Calculated properties

Formula, Symmetry, Case, Method, Remark, Specific surface energy [J/m^2]
RhGe, P63mc, "(11-20) slab, 7.4 Å film", DFT-PBE, -, 0.65
TiMoN, I-4m2, "(100) slab, 6.3 Å film", optB88-vdW, doubtful: it includes the strain energy of another functional's geometry, 2.07
Ti2CuAl, Pmmm, "(110) slab, 7.0 Å film", EAM (force field), -, 1.27
NiSi2, Fm-3m, "(110) surface, 5.7 Å film", MACE-MPA-0 (machine-learned potential), -, 1.21
InGa2SbAs2, P3m1, "(11-20) surface, 8.6 Å film", DFT-r2SCAN, doubtful: it includes the strain energy of another functional's geometry, 0.54
antifluorite Na2S, Fm-3m, "(110) slab, 9.3 Å film", revPBE+D3, doubtful: it includes the strain energy of another functional's geometry, 0.60
anti-rutile Ti2N, -, "(001) slab, 4.5 Å film", DFT-PBE, doubtful: it includes the strain energy of another functional's geometry, 2.62
Ag2CuSn, P21/m, "(010) slab, 7.0 Å film", PET-OMAD-S (machine-learned potential), -, 0.85
β-Sn3N4, P63/m, "(0001) slab, 3.4 Å film", DFT-PBEsol, -, 0.90
Hf2ZrC3, Immm, "(001) slab, 9.8 Å film", DFT (LDA), -, 4.09
corundum-type In2O3, R-3c, "(0001) surface, 7.3 Å film", MACE-MPA-0 (machine-learned potential), -, 1.07
Hf3C2N, I4/mmm, "(001) slab, 20.6 Å film", DFT-PBEsol, -, 2.04
marcasite-type RuTe2, -, "(100) slab, 13.4 Å film", rev-vdW-DF2, doubtful: it includes the strain energy of another functional's geometry, 1.57
ZnCl2, Pna21, "(100) slab, 9.6 Å film", PET-MAD-S 1.6 (machine-learned potential), -, 0.33
VCoSi, F-43m, "(110) slab, 11.5 Å film", DFT-PBE, -, 2.69
LaZnSbO, P4/nmm, "(100) slab, 4.2 Å film", PET-MAD-S 1.6 (machine-learned potential), -, 0.68
vacancy-ordered double perovskite Cs2TeI6, -, "(111) slab, 13.4 Å film", DFT (LDA), doubtful: it includes the strain energy of another functional's geometry, 0.10
Y2ScAlO6, R-3, "(11-20) slab, 10.9 Å film", DFT-PBEsol, -, 1.23
beta-SbO2, C2/c, "(001) slab, 9.1 Å film", LAK, doubtful: it includes the strain energy of another functional's geometry, 1.40
Sr2HfSnO6, I4/m, "(100) slab, 8.5 Å film", MACE-MPA-0+D3(BJ) (machine-learned potential), -, 1.53
MgZnO2, Cmmm, "(100) surface, 3.9 Å film", DFT-PBEsol, -, 2.98
orthorhombic CrVO4, Cmcm, "(110) surface, 9.2 Å film", DFT-PBEsol, -, 1.43
Ti6C5N, C2/m, "(010) surface, 4.5 Å film", PET-OMAD-S (machine-learned potential), -, 4.15
ordered Ga0.5Al0.5P, P3m1, "(11-20) slab, 9.7 Å film", PW91, doubtful: it includes the strain energy of another functional's geometry, 0.78
MoGaAs, I4mm, "(100) slab, 8.2 Å film", PW91, doubtful: it includes the strain energy of another functional's geometry, 1.69
MnP-type CrP, Pnma, "(001) slab, 5.9 Å film", SevenNet-l3i5 (machine-learned potential), -, 1.88
Sc2SnO5, Cmcm, "(001) slab, 15.7 Å film", DFT (LDA), doubtful: it includes the strain energy of another functional's geometry, 1.60
Mg5ZnO6, C2/m, "(100) slab, 19.0 Å film", RPBE, doubtful: it includes the strain energy of another functional's geometry, 0.74
NbWMoC3, Amm2, "(010) slab, 7.4 Å film", DFT-PBE, -, 3.04
ordered Hf0.25Ti0.75N, P4/mmm, "(110) slab, 8.7 Å film", PET-OMAD-S (machine-learned potential), -, 1.31
HgPbSTe, R3m, "(11-20) slab, 9.6 Å film", PET-MAD-S 1.6 (machine-learned potential), -, 0.14
TiSe, P63/mmc, "(10-10) slab, 11.6 Å film", DFT (LDA), doubtful: it includes the strain energy of another functional's geometry, 1.20